CaMnOS [Cmc21, no. 36], neutral manganese self-interstitial, cell size N_atoms = 32 by GGA-PBEsol (remark: not the ground state) -> net spin magnetization integrated over the cell 41 μB, maximum local spin moment 3.858 μB
TaVO5 [Pnma, no. 62], lead dopant on a vanadium site, 1/4 substitution by MS-PBEl -> net spin magnetization integrated over the cell 1 μB, maximum local spin moment 0.642 μB
tetragonal spinel GeCu2O4, phosphorus dopant on an oxygen site, 1/16 substitution by PBEsol+U (remark: doubtful: the moment doesn't fit the electron count, so bands are partly filled on this k-mesh) -> net spin magnetization integrated over the cell 0.655 μB, maximum local spin moment 0.683 μB
gamma-GaSe, rhenium dopant on a gallium site (site 2 of 2), 12.5% Re doping by DFT-LDA (remark: doubtful: the moment doesn't fit the electron count, so bands are partly filled on this k-mesh) -> net spin magnetization integrated over the cell 1.058 μB, maximum local spin moment 0.587 μB
tetragonal Sr2NiWO6, copper dopant on a nickel site, 1/4 substitution by r²SCAN (remark: doubtful: two programs disagree under PBEsol) -> net spin magnetization integrated over the cell 5 μB
In3Ga2Al2P7 [R3m, no. 160], neutral phosphorus-site vacancy (site 5 of 7), cell size N_atoms = 42 by HSE (remark: doubtful) -> net spin magnetization integrated over the cell 0.000 μB, maximum local spin moment 0.000 μB
Ba2BiTaO6 [R-3, no. 148], ruthenium dopant on a tantalum site, 1/4 substitution by r2SCAN+D3(BJ) -> net spin magnetization integrated over the cell 3 μB, maximum local spin moment 1.835 μB
BaO8Cl2 [Fddd], P substituting for O (2-fold site), 1 in 32 by PBEsol+D3(BJ) -> net spin magnetization integrated over the cell 1 μB, maximum local spin moment 0.367 μB